DFT results

Task: estimate the BEEF-vdW result for the (101̄0) surface of hexagonal Pd₂Sn (P6̄2m, no. 189) (19.2 Å thin film).
Answer: mean density of states in a window of roughly ±0.2 eV centred on EF 0.314 states/eV per atom

Q: What does HISS+SOC give for MgAuZn2 (I4/mmm)?
A: The mean density of states in a window of roughly ±0.2 eV centred on EF is 0.147 states/eV per atom.

Q: What does DFT-HSE06 give for a film, in (111) orientation, of Ni₆Zn₂N (slab thickness of about 12 Å, surface indexed in the ordered cell)?
A: The mean density of states in a window of roughly ±0.2 eV centred on EF is 0.283 states/eV per atom.

Task: estimate the rVV10 result for a sheet of NbReS4 (P-1) (2 layers).
Answer: mean density of states in a window of roughly ±0.2 eV centred on EF 0.358 states/eV per atom

Task: estimate the SOGGA result for the (100) surface of orthorhombic Ti₃Ta (Imm2, no. 44) (8.4 Å thin film).
Answer: mean density of states in a window of roughly ±0.2 eV centred on EF 1.559 states/eV per atom

Task: estimate the r2SCAN+D3(BJ)-ATM result for tetragonal BaPd₂Sn₂ (P4/nmm, no. 129).
Answer: mean density of states in a window of roughly ±0.2 eV centred on EF 0.534 states/eV per atom

Task: estimate the WC result for a film, in (101) orientation, of Ta₂Al (approximately 10 Å thick, with Ga on the outermost Al sites).
Answer: mean density of states in a window of roughly ±0.2 eV centred on EF 0.820 states/eV per atom

Task: estimate the DFT-PBEsol result for the (101) surface of tetragonal CoAuSn₄ (P4/mmm, no. 123) (11.1 Å thin film).
Answer: mean density of states in a window of roughly ±0.2 eV centred on EF 0.521 states/eV per atom

Task: estimate the mBEEF result for the (110) surface of tetragonal NiCu₃ (P4/mmm, no. 123) (3.5 Å thin film) (remark: doubtful).
Answer: mean density of states in a window of roughly ±0.2 eV centred on EF 0.488 states/eV per atom

Q: What does v2-sregTM give for the (010) surface of orthorhombic AgAl₃ (Pmmn, no. 59) (8.0 Å thin film) (remark: doubtful)?
A: The mean density of states in a window of roughly ±0.2 eV centred on EF is 0.340 states/eV per atom.

Task: estimate the r2SCAN+SOC result for the (112̄0) surface of rhombohedral BaRhCu₂ (R3̄m, no. 166) (4.3 Å thin film).
Answer: mean density of states in a window of roughly ±0.2 eV centred on EF 0.596 states/eV per atom

Q: What does DFT-HSE06 give for the (001) surface of tetragonal HfTiGe (I4/mmm, no. 139) (22.1 Å thin film)?
A: The mean density of states in a window of roughly ±0.2 eV centred on EF is 0.667 states/eV per atom.

Q: What does r2SCAN+rVV10 give for the (100) surface of ScNi2B2C (I4/mmm) (8.4 Å film)?
A: The mean density of states in a window of roughly ±0.2 eV centred on EF is 0.559 states/eV per atom.

Q: What does MGGAC give for a sheet of TiZrTaSe6 (R3) (1 layer) (remark: doubtful)?
A: The mean density of states in a window of roughly ±0.2 eV centred on EF is 0.460 states/eV per atom.

Q: What does DFT-PBEsol give for trigonal MnNi₃Ga₂ (P3̄m1, no. 164)?
A: The mean density of states in a window of roughly ±0.2 eV centred on EF is 0.591 states/eV per atom, the spin polarisation in the vicinity of the Fermi level is -26.20 %, the Voigt–Reuss–Hill shear modulus is 51.21 GPa, the Young's modulus (Voigt–Reuss–Hill average) is 140.1 GPa, the single-crystal elastic constant C11 is 297.1 GPa and the single-crystal elastic constant C12 is 139.8 GPa.

Q: What does HSE03 give for a two-dimensional crystal of monoclinic TaMoS₂Te₂ (Pm, no. 6) (1-layer-thick film)?
A: The mean density of states in a window of roughly ±0.2 eV centred on EF is 0.399 states/eV per atom.

Task: estimate the DFT-r2SCAN result for the (110) surface of Mg2La3In (P4/mmm) (8.3 Å film).
Answer: mean density of states in a window of roughly ±0.2 eV centred on EF 1.142 states/eV per atom

Q: What does DFT-PBEsol give for the (11-20) surface of Sc4PtAu2Zn (R-3m) (11.7 Å film)?
A: The mean density of states in a window of roughly ±0.2 eV centred on EF is 0.795 states/eV per atom.

Task: estimate the HSE12s result for a film, in (0001) orientation, of Ni₂Sn₃ (approximately 12 Å thick, with In on the outermost Sn sites) (remark: doubtful).
Answer: mean density of states in a window of roughly ±0.2 eV centred on EF 0.368 states/eV per atom

Task: estimate the HISS result for the (001) surface of YGeBi (Cmcm) (12.4 Å film).
Answer: mean density of states in a window of roughly ±0.2 eV centred on EF 0.392 states/eV per atom

Q: What does mTASK give for tetragonal ScAuAg (P4/nmm, no. 129)?
A: The mean density of states in a window of roughly ±0.2 eV centred on EF is 0.274 states/eV per atom.

Task: estimate the DFT-HSE06 result for the (100) surface of tetragonal Hf₄NbC₅ (I4/m, no. 87) (3.6 Å thin film).
Answer: mean density of states in a window of roughly ±0.2 eV centred on EF 0.417 states/eV per atom

Task: estimate the DFT-r2SCAN result for the (112̄0) surface of rhombohedral BaSrPdAl (R3m, no. 160) (4.4 Å thin film) (remark: doubtful).
Answer: mean density of states in a window of roughly ±0.2 eV centred on EF 0.777 states/eV per atom

Q: What does DFT-PBEsol give for the (110) surface of cubic Sr₂Ir (Fm3̄m, no. 225) (12.6 Å thin film)?
A: The mean density of states in a window of roughly ±0.2 eV centred on EF is 0.923 states/eV per atom.

Task: estimate the DFT (LDA) result for a film, in (0001) orientation, of Ni₂AgIn₂ (~10 Å thick, indexed on the ordered crystal's axes, outermost In replaced by Bi).
Answer: mean density of states in a window of roughly ±0.2 eV centred on EF 0.531 states/eV per atom

Q: What does r2SCAN+rVV10 give for tetragonal Sc₅PtNi₄ (P4/mmm, no. 123)?
A: The mean density of states in a window of roughly ±0.2 eV centred on EF is 0.678 states/eV per atom.

Q: What does DFT-r2SCAN give for the (101̄0) surface of hexagonal Ti₄In₃ (P6₃/m, no. 176) (13.8 Å thin film)?
A: The mean density of states in a window of roughly ±0.2 eV centred on EF is 1.164 states/eV per atom.

Q: What does r2SCAN+D3(BJ) give for the (101̄0) surface of hexagonal SrZn₂ (P6₃/mmc, no. 194) (10.0 Å thin film)?
A: The mean density of states in a window of roughly ±0.2 eV centred on EF is 0.579 states/eV per atom.

Task: estimate the DFT-r2SCAN result for the (110) surface of tetragonal Ti₃VFe₄ (P4/mmm, no. 123) (8.2 Å thin film) (remark: doubtful).
Answer: mean density of states in a window of roughly ±0.2 eV centred on EF 0.751 states/eV per atom, spin polarisation in the vicinity of the Fermi level -34.97 % and max. atomic spin moment ms 2.030 Bohr magnetons

Task: estimate the DFT-r2SCAN result for a film, in (111) orientation, of Fr₂WBr₆ (~12 Å thick, indexed on the ordered crystal's axes, outermost Br replaced by I).
Answer: mean density of states in a window of roughly ±0.2 eV centred on EF 1.215 states/eV per atom

Q: What does HSEsol give for the (110) surface of tetragonal Hf₃Mn₂Pd (P4/mmm, no. 123) (4.5 Å thin film)?
A: The mean density of states in a window of roughly ±0.2 eV centred on EF is 0.425 states/eV per atom, the spin polarisation in the vicinity of the Fermi level is 22.04 % and the max. atomic spin moment ms is 3.752 Bohr magnetons.

Q: What does HISS give for the (110) surface of tetragonal La₂AsSe (P4/mmm, no. 123) (9.1 Å thin film) (remark: doubtful)?
A: The mean density of states in a window of roughly ±0.2 eV centred on EF is 0.259 states/eV per atom.